Within r2SCAN+rVV10+SOC, 2H-VTe2 is found to have a density of states within about 0.2 eV of the Fermi level of 0.162 states/eV per atom, a largest spin moment on one atom of 1.231 μB and a largest orbital moment on one atom, in size of 0.011 μB. MnAl (P4/mmm) was studied in GGA-PBEsol, where its density of states within about 0.2 eV of the Fermi level equals 0.996 states/eV per atom, its mean Fermi velocity equals 2.691 10⁵ m/s, its spin polarisation near the Fermi level equals -81.92 % and its largest spin moment on one atom equals 1.821 μB. Experimentally, MnAl (τ, P4/mmm) has an ordered moment of 1.94 μB (for Mn). Within HSE06 hybrid DFT, ZrMo3C2N2 (Pmmm) (on the lattice of ZrNb3C2N2) is found to have a density of states within about 0.2 eV of the Fermi level of 0.529 states/eV per atom. TiTe2 (P63mc) ((0001) in-plane biaxial strain of +1.5%) was studied in DFT-LDA, where its density of states within about 0.2 eV of the Fermi level equals 0.502 states/eV per atom, its energy relative to the unstrained cell equals 3.615 meV/atom and its mean in-plane stress, positive in tension equals 1.468 GPa. Co3PtN (Pm-3m) ((001) in-plane biaxial strain of +1%) was studied in DFT-LDA, where its density of states within about 0.2 eV of the Fermi level equals 1.069 states/eV per atom, its spin polarisation near the Fermi level equals -70.40 % and its largest spin moment on one atom equals 1.493 μB. Within HSE06 hybrid DFT, Ta5Cr (C2/m) (-2% axial strain in the [001] direction) is found to have a density of states within about 0.2 eV of the Fermi level of 0.873 states/eV per atom, an energy relative to the unstrained cell of 4.035 meV/atom and a uniaxial stress, positive in tension of -3.582 GPa. La2Ge2Se (R-3m) was studied in DFT-LDA, where its density of states within about 0.2 eV of the Fermi level equals 0.357 states/eV per atom. Within HSE06 hybrid DFT, CoNi3Ag2 (P2/m) (keeping the CoNi3Cu2 lattice) is found to have a density of states within about 0.2 eV of the Fermi level of 0.268 states/eV per atom, a spin polarisation near the Fermi level of -15.23 % and a largest spin moment on one atom of 2.231 μB. IrRh2 (P-3m1) was studied in GGA-PBEsol, where its density of states within about 0.2 eV of the Fermi level equals 1.139 states/eV per atom, its mean Fermi velocity equals 5.490 10⁵ m/s, its Drude plasma energy (mean over directions) equals 9.472 eV, its Drude plasma energy (in the basal plane) equals 9.687 eV, its Drude plasma energy (along c) equals 9.028 eV and its resistivity times mean free path, ρλ (mean over directions) equals 3.799 10⁻¹⁶ Ω m². CaPdRhP2 (I-4m2) was studied in GGA-PBEsol, where its density of states within about 0.2 eV of the Fermi level equals 0.507 states/eV per atom, its shear modulus (Hill average) equals 48.79 GPa, its Young's modulus (Hill average) equals 131.2 GPa, its elastic constant C11 equals 207.7 GPa, its elastic constant C12 equals 74.88 GPa and its elastic constant C13 equals 118.8 GPa. La2Cu2GeAl (P-6m2) (keeping the La2Cu2GeSn lattice) was studied in HSE06 hybrid DFT, where its density of states within about 0.2 eV of the Fermi level equals 0.604 states/eV per atom. Within HSE06 hybrid DFT, TaAuNi2 (I4/mmm) is found to have a density of states within about 0.2 eV of the Fermi level of 0.652 states/eV per atom and a mean Fermi velocity of 2.681 10⁵ m/s.